Calculated properties

bimolecular gas-phase exchange SiHCl3 + BBr3 → SiHBrCl2 + BBr2Cl | PBE0-D3(BJ)//ωB97X-D3(BJ) (remark: not checked against measurements) | enthalpy of reaction at 298 K: -5.4 kJ/mol
cubic GaP, Ga-site As (As_Ga), charge -1, spin 1/2, about C3v symmetry, nucleus: As with 3 P at 2.40 to 2.42 Å, part of the defect and with the most spin | r2SCAN on HSE06 geometries | arsenic-75 quadrupolar coupling constant CQ: -205 MHz | N↑ − N↓ in the atom's Voronoi cell: 0.300 electrons
ordered Hf0.5Zr0.5O2 [Pc, no. 7], Zr-site La adjacent to an O vacancy (La_Zr–V_O), O site, 1 Hf + 2 Zr neighbours at a mean 2.11 Å, net moment 1 μB at charge +2 and 0 μB at charge +1 | HISS (remark: the host also self-traps holes; such values missed their lab check) | vertical photoionization energy for hole emission from charge state +2: 2.34 eV
the gas-phase ion-pair formation e⁻ + YCl3(NHMe2) → YCl3⁻ + HNMe2⁺ + e⁻ | CCSD(T)//ωB97X-D3(BJ) (remark: not checked against measurements) | thermochemical onset at 0 K: 8.50 eV
(111)-oriented CdF2 surface, reaction Cd* + 2 F* + TMEDA(g) → Cd vacancy + CdF2(TMEDA)(g) (TMEDA = tetramethylethylenediamine) at a top Cd atom (originally bonded to 7 F), surface unit cell of 1.50 nm² | HSE06-D3(BJ)//r2SCAN+rVV10 (remark: not checked against measurements) | net reaction energy per atom removed: 2.70 eV
glassy TiSi2O6, reaction Si-O + NH3 → Si-NH2 + H-O of one molecule with one Si-O bond, transition state for attack on a representative 1.63 Å Si–O bond, attacked Si coordinated by 4 O, leaving O by 2 Si at 126° to that bond | r2SCAN+rVV10 (remark: a learned potential made the glass; other bonds change too) | Bader charge on the attacked Si atom: 3.23 e | Bader charge on the leaving O atom: -1.51 e | QTAIM charge of the molecule's N atom: -1.55 e | QTAIM charge of the transferred H atom: 0.59 e
Hf0.5Zr0.5O2 in the polar orthorhombic Pca2_1 structure with Mg replacing 3.12% of the cations and O vacancies on 1.56% (compensating) and 1.56% (uncompensated) of the O sites, fully relaxed, one Zr16Hf15MgO62 special quasirandom structure (SQS), single-domain, x_1 along the long axis and x_3 along P, with P referenced to fluorite | r²SCAN (remark: not checked against measurements) | e33: -1.04 C m⁻² | e31: -1.16 C m⁻² | e32: -1.30 C m⁻² | e15: -0.08 C m⁻² | e24: 0.90 C m⁻²
the reaction SiH3CH3* → SiH2CH3* + H* on Si-terminated tetragonal MoSi2(112) precovered with 4.0 N(CH3)2 per nm², 1.24 nm² cell | optB88-vdW//rev-vdW-DF2 (remark: not checked against measurements) | ΔE of reaction with adsorbates at infinite separation: -0.34 eV
Ag in place of one Al atom 5.7 Å below the Al-terminated NiAl(100) surface | rev-vdW-DF2 | z(Ag) − z(top atoms of clean surface): -5.69 Å | shift of Ag from its lattice site: 0.04 Å | nearest-neighbor Ag–Ni distance: 2.60 Å | nearest-neighbor Ag–Al distance: 2.84 Å | AIM atomic charge q_Ag: -0.44 e | Δr_max (host atoms): 0.15 Å
w-AlN, Al interstitial (Al_i), charge 0, Cs symmetry, atom: the defect's Al, with 3 N and 6 Al as neighbours | r²SCAN | single-atom spring constant k_max along the stiffest direction with all other atoms clamped: 31.2 eV/Å² | self-force constant along the middle principal axis with the rest of the lattice frozen: 18.9 eV/Å² | lowest eigenvalue of the single-atom Hessian (all other atoms frozen): 15.7 eV/Å²
Ti diffusion along the fcc-Ir (001) Σ5 twist grain boundary | RPBE (remark: the same calculation in r2SCAN missed its lab check) | activation energy for diffusion along [310] (including any defect formation energy): 2.53 eV | activation energy for diffusion along [-130] (including any defect formation energy): 2.55 eV | activation energy in the easiest direction minus the bulk value: -1.63 eV | Ea,gb(min) − Ea,bulk + ΔE_seg: -1.80 eV
c-Si, Sb at a substitutional site adjacent to Te at a substitutional site (Sb_Si–Te_Si), spin magnetic moments of 1 and 0 μB in charge states +2 and +1, respectively | HISS (remark: it has rearranged away from the named sites; the pair isn't bound at some charges; such values missed their lab check) | Eem^vert (e⁻ capture, initial q = +2): 0.61 eV | vertical photoionization energy for hole emission from charge state +2: 0.81 eV
elementary step Co(CO)(NO)* → Co(NO)* + CO* on CoAl(110) (Al/Co termination) precovered with 11.0 O per nm², 0.91 nm² surface supercell | rev-vdW-DF2 (remark: this method missed its lab check on clean surfaces' barriers; the surface itself rearranges; the layer rearranges into a higher form than its reference, and a lower one may exist; the program warned about an electronic state) | ETS − E(separately adsorbed products): 0.97 eV
gaseous ZrCp, name: (cyclopentadienyl)zirconium | binary-encounter-Bethe (BEB) theory on Hartree-Fock orbitals with an ωB97M-V threshold (remark: not checked against measurements; a ground state's spin is unsure) | electron-impact ionization rate constant (Maxwellian EEDF, Te = 2 eV): 6e-15 m³/s | electron-impact ionization rate constant (Maxwellian EEDF, Te = 3 eV): 2.1e-14 m³/s | electron-impact ionization rate constant (Maxwellian EEDF, Te = 5 eV): 6.6e-14 m³/s | electron-impact ionization rate constant (Maxwellian EEDF, Te = 10 eV): 2e-13 m³/s
gas-phase protolysis MoH2(EtCp)2 + N2H4 → MoH2(NH2NH)(EtCp) + EtCpH, EtCpH: 1-ethylcyclopentadiene | PBE0-D3(BJ)//ωB97X-D3(BJ) (remark: the same calculation in ωB97M-V missed its lab check on transition metals' reaction enthalpies) | enthalpy of reaction at 298 K: 148.2 kJ/mol
amorphous oxide with a metal composition of In:Ga:Zn = 1:3:6, H atom (neighbours Zn at 1.56 Å (which has 3 O), Zn at 1.75 Å (2 O); nearest O at 2.81 and 2.85 Å) at an O vacancy holding one H (charge 0; as H on metal; the missing O was bonded to 1 Ga and 3 Zn; nearest metals Zn at 1.5 Å, Zn at 1.9 Å, Zn at 2.3 Å, Ga at 2.5 Å and In at 3.6 Å) | LAK on r2SCAN geometries (remark: not checked against measurements; a learned potential made the glass; it may ionize in a larger cell; this form is never the stable one in HSE06) | Fermi contact term of the ¹H hyperfine interaction: 55.8 MHz | ¹H hyperfine coupling tensor principal component (smallest in magnitude): 51.3 MHz | second-strongest principal hyperfine coupling to the hydrogen-1 nucleus: 52.0 MHz | ¹H hyperfine coupling tensor principal component (largest in magnitude): 64.2 MHz
α-Al2O3, Al-site Y adjacent to an O interstitial (Y_Al–O_i), q = +1, S = 1/2, approximately C1 symmetry | r2SCAN on HSE06 geometries | total aluminum spin population: 0.00 electrons | total oxygen spin population: 1.00 electrons | total yttrium spin population: -0.01 electrons
Mo(100) slab, initially bare, with H surface coverage of 5.1 atoms per square nanometre, surface unit cell of 0.79 nm² | r2SCAN+rVV10 (remark: a rebuilt layer, which a real surface needn't reach; from a provisional projection; r2SCAN+rVV10's magnetism here may be an artefact) | mean H-Mo ICOHP for added H bonded to 2 Mo: -2.14 eV | average covalent bond order ICOBI between H and Mo for newly added H bonded to 2 Mo: 0.34
Sr-substituted polar orthorhombic Hf0.5Zr0.5O2 with Sr on 3.12% of cation sites and 1.56% of the O sites vacant to compensate it, in-plane lattice fixed to the polar phase's (111) plane at 0% biaxial strain, most stable orientation of this phase, one Zr16Hf15SrO63 special quasirandom structure | PBEsol (remark: not checked against measurements) | total energy difference with respect to the Pca2_1 ferroelectric film: 0.0 meV per formula unit
α-cristobalite SiO2(101) with 4.9 single silanols per nm², band of the Ga-O stretch of OH bonded to Ga (one mode per cell) at the reacting site after the step Ga-O-H* + HfCl4 → Ga-O-HfCl3* + HCl (earlier: GaMe3 binds at O-H and loses Me as CH4, then H2O replaces the grafted group's Me with OH, releasing CH4 (twice)), 1.6 nm² cell | r2SCAN+rVV10 (remark: not checked against measurements; the product may have lower forms; less sure, as it couples to atoms that were held) | surface-normal component of the infrared intensity per cell: 6.4 km/mol
ordered Ga0.5Al0.5Sb [P-4m2, no. 115], Al-site Sn (Sn_Al), ordered alloy | HSE06 (remark: this method missed its lab check) | highest stable defect charge state: 1 e | lowest charge state that is stable: 0.00 e
bare RuAl(110), etch step CH3F(g) → CH (on 2 Al and 2 Ru) + F (on 1 Al) + 2 H (each on 1 Al and 2 Ru) (CH3F breaking its C-F bond), 1.00 nm² cell | transition-state theory on rev-vdW-DF2//r2SCAN+rVV10 (remark: not checked against measurements; its electronic state is in doubt; other bonds change too; r2SCAN+rVV10's magnetism here may be an artefact; the saddle may be that of another motion) | log10 of the reaction rate per free site (s⁻¹) from the gas at 1 Torr and 25 °C: 0.2 | log10 of the reaction rate per free site (s⁻¹) from the gas at 1 Torr and 250 °C: 1.3 | log10 of the reaction rate per free site (s⁻¹) from the gas at 1 Torr and 600 °C: 2.2 | log10(k/s⁻¹) from the adsorbed state at 25 °C: 6.3 | log10(k/s⁻¹) from the adsorbed state at 250 °C: 8.9 | log10(k/s⁻¹) from the adsorbed state at 600 °C: 10.4
transition structure for formation of TaH3Br2 and SiH3Br via gas-phase ligand exchange of TaH2Br3 with SiH4, singlet reaction channel | ωB97X-D3(BJ) | imaginary frequency ν‡ (absolute value): 211 cm⁻¹ | tantalum–silicon interatomic distance for the additional bond joining the reactants: 3.22 Å | Mayer bond order of the additional Ta–Si bond between the two reactants: 0.23 | Hirshfeld group charge Q of the atoms originating from the first reactant: 0.03 e
C [Fd-3m], Cd on C's site, charge 0, spin 1, about C3v symmetry, nucleus: C with 4 C at 1.51 to 1.55 Å, 2.28 Å from the atom with the most spin, mean of 3 alike | PBEsol on HSE06 geometries | isotropic ¹³C hyperfine coupling constant: 11.2 MHz | b(¹³C) (where A∥ = a + 2b): 1.87 MHz | N↑ − N↓ in the atom's Voronoi cell: 0.028 electrons